Q: What does rev-vdW-DF2 give for the band of the S-H stretch of weakly hydrogen-bonded SH2 bonded to Zn (the lower in wavenumber of 2 such; one mode per cell) at the reacting site before the step S-H* + MoO2Cl2 → S-MoO2Cl* + HCl on cubic (zinc-blende) ZnS(110) with H2S adsorbed two-thirds molecularly and one-third dissociatively as SH and H, at one molecule per surface Zn site (1.2 nm² cell) (remark: not checked against measurements)?
A: The infrared intensity I⊥ (per cell, field perpendicular to the surface plane) is 2.1 km/mol.

Q: What does HSE06 on r²SCAN geometries give for a Ga atom (with a share of the trapped electrons; neighbours O at 1.86, 1.88 and 2.03 Å; nearest metal Ga at 2.55 Å; 1.73 Å from the defect) at an O vacancy holding one H (charge -1; as H on metal; the missing O was bonded to 3 Ga; nearest metals Ga at 1.6 Å, Ga at 1.7 Å, Ga at 2.2 Å, Zn at 3.3 Å and Ga at 3.5 Å) in non-crystalline Ga-Zn oxide of metal composition Ga:Zn = 2:1 (remark: such values missed their lab check; a learned potential made the glass; metals trap two of the electrons)?
A: The ⁷¹Ga C_Q is 24.2 MHz and the asymmetry parameter η of the electric field gradient tensor is 0.50.